Simulation summary

## homogeneous gas reaction in which SiH3F and BH3 swap ligands to yield SiH4 and BH2F
ωB97X-D3(BJ) results
bond length r(Si–F) (reactant 1, reacting bond): 1.61 Å
BO_Mayer(Si–F) of the reacting bond in reactant 1: 1.06
Hirshfeld atomic charge on silicon in reactant 1: 0.43 e
d(B–H) of the reacting bond in the second reactant: 1.20 Å
Mayer bond order of the reacting B-H bond in the second reactant: 0.98
Hirshfeld partial charge on the B atom of the second reactant: 0.18 e

## first transition state in the aqueous cleavage of the Si-F bond of Si(OH)3-F by water, 6 further explicit waters, in pure water, associative path; at this point: Si-O forms
B3LYP-D4/C-PCM results
Si–F distance to the leaving group: 1.649 Å
absolute value of the imaginary frequency: 123 1/cm
interatomic distance r(Si-O) for the developing bond: 2.205 Å
∠(incoming group···central atom–leaving group): 176 °

## the transition state of the gas-phase ligand exchange RuOF4 + SiH2Cl2 → RuOClF3 + SiH2ClF, singlet path, step 2 of 2
ωB97X-D3(BJ) results
silicon–fluorine distance for the bond that the reaction forms: 1.81 Å
Mayer bond order (MBO) of the Si–F bond created during the reaction: 0.61

## reactant complex (RC) for the ligand-exchange reaction WH2(O)F2 + SiH4 → WH3(O)F + SiH3F in the gas phase, singlet spin state
ωB97X-D3(BJ) results
silicon–fluorine distance for the bond that the reaction forms: 3.02 Å
Mayer bond order (MBO) of the Si–F bond created during the reaction: 0.00

## the transition state of the gas-phase reaction WF6 + Si(OH)(OSiH3)3 → W(OH)F5 + SiF(OSiH3)3, singlet path; second reactant: a molecular model of a lone silanol; surface modeled: silica
ωB97X-D3(BJ) results
Si···F separation in the nascent bond: 1.79 Å
Si–F Mayer bond order (forming bond): 0.63

## transition state for the gas-phase protolysis reaction SiF2I2 + HI → SiFI3 + HF, on the singlet surface
ωB97X-D3(BJ) results
bond-breaking Si···F distance: 1.87 Å
breaking-bond Si-F MBO: 0.61
bond-breaking H···I distance: 2.00 Å
breaking-bond H-I MBO: 0.38
Si···I separation in the nascent bond: 2.75 Å
Si–I Mayer bond order (forming bond): 0.71